DFT results

| crystal | space group | case | method | formation energy [eV] |
|---|---|---|---|---|
| Hf<sub>4</sub>TaC<sub>3</sub>N<sub>2</sub> | No. 8 | neutral N monovacancy (next to 4 Hf and 2 Ta), relative to the pure elements, supercell of 30 atoms | DFT-PBEsol | 2.8 |